Calculated properties

r²SCAN with independent particles and HSE06's gap, at long wavelengths predicts that Ba4 Be1 O3 Te2 in P6_3/mmc has a Δn(ω→0) in the IPA of 0.007 and a long-wavelength refractive index (IPA) of 2.11. DFT (r2SCAN) predicts that Ba1 Ir1 Si3 in I4mm has a net magnetic moment μ of 0.00 μB per atom. In the lab, Rb2CrO4 (Pnma) shows a formation enthalpy of -338 kcal/mol (298 K). r²SCAN+rVV10 gives rubidium chromate in Pnma a formation energy of -2.19 eV per atom. PET-MAD, harmonic (on a structure that the potential relaxed and DFT didn't) predicts that Al1 Li4 Zn1 in P3m1 has a lowest Γ-point optical phonon frequency from a machine-learned potential (negative if imaginary) of 125 cm^-1, a maximum phonon frequency at Γ from a machine-learned interatomic potential (no NAC) of 393 cm^-1, a lowest phonon frequency at cell-doubling wavevectors from a machine-learning potential (negative if imaginary) of 59 cm^-1, a frequency of the most unstable phonon mode with a machine-learned interatomic potential (negative, or 0 if all modes are stable) of 0 cm^-1, a MLIP maximum phonon frequency of 404 cm^-1 and a first moment of the normalised phonon DOS from a machine-learned potential of 247 cm^-1. hybrid DFT (HSE06) predicts that F2 Li1 Nb1 O2 in I-4m2 has a calculated direct gap Eg^dir of 4.32 eV. DFT (r2SCAN) predicts that RbHf2(PO4)3 in R-3c has a formation energy of -3.00 eV per atom. DD-r²SCANH with spin-orbit coupling gives Se2 Sr1 Tl2 in R-3m an Eg^dir − Eg (DD-r2SCANH) of 0.00 eV. r²SCAN+rVV10, for the best-conducting or the mean polarisation predicts that Na1 Te6 Zr2 in Pmm2 has a lowest plasmon energy (best-conducting or mean polarization) of 16.24 eV. r²SCAN+rVV10, from the Fermi surface predicts that Ga5 Pd1 in I4/mcm has a ⟨ωp⟩ of 5.11 eV. r²SCAN+rVV10 gives Ag1 O6 V2 in P-1 a formation energy of -2.02 eV per atom. r²SCAN+rVV10 predicts that S4 Si1 Tl4 in I-4 has a formation energy of -0.54 eV per atom. DFT (r2SCAN) gives strontium bromide in Pmn2_1 a net magnetic moment μ of 0.00 μB per atom. a learned potential, on a structure that the potential relaxed and DFT didn't predicts that Ca2 N3 Pt1 in P4/mbm has a V_MLIP (MLIP-relaxed geometry, not DFT-relaxed) of 14.81 Å³ per atom, an E_f (MLIP energy and geometry, not DFT-relaxed) of -0.298 eV per atom and a MLIP energy above competing phases (MLIP-relaxed structure, no DFT relaxation) of 261 meV per atom. hybrid DFT (HSE06) gives Al1 K1 Te2 in I4/mcm a calculated electronic band gap of 2.48 eV. DFT (r2SCAN) gives Bi4 K2 Li3 in I4/mmm a formation energy of -0.44 eV per atom. r²SCAN+rVV10 gives Ag1 Na1 Te1 in P4/nmm a proportion of the positive part of the thermal expansion coefficient α at 300 K cancelled by phonons with Grüneisen parameter γ < 0, from the r2SCAN functional of 0.0 %.